Within GW (G0W0@PBE), InAlAsSb (space group Pmm2, No. 25) is found to have a calculated band gap of 0.72 eV.
Ga3AlSb4 (space group P3m1, No. 156) ([1-100]–[11-20] shear strain: +2.25%) was studied in PBE+D3(BJ), where its energy relative to the unstrained cell equals 1.413 meV/atom and its shear stress equals 0.675 GPa.
Within MACE-MPA-0 (machine-learned potential), Ni3AgBi (space group P-6m2, No. 187) is found to have a shear modulus (Hill average) of 14.95 GPa, a Young's modulus (Hill average) of 42.61 GPa, an elastic constant C11 of 123.3 GPa, an elastic constant C12 of 115.9 GPa, an elastic constant C13 of 41.83 GPa and an elastic constant C33 of 205.0 GPa.
Within DFT (PBE), YSc2In2N5 (space group Imm2, No. 44) (+0.5% strain applied along the [100] axis) (remark: doubtful) is found to have a hole mass (harmonic mean over directions) of 0.571 m_e.